Formula  Space group  System  Method  Atomic volume [Å3/atom]
1T-ZrTe2  P-3m1  +1% uniaxial strain along [11-20]  BEEF-vdW  32.3
VTa3  P4/mmm  -  MACE-MPA-0 (machine-learned potential)  17.1